ωB97M-V/C-PCM//B3LYP-D4 with no outer waters run on aqueous equilibrium [TeCl5]⁻ + Cl⁻ ⇌ [TeCl6]²⁻ (remark: the same calculation in ωB97M-V/SMD missed its lab check) finished: log10 of the binding constant at 25 °C = 4.6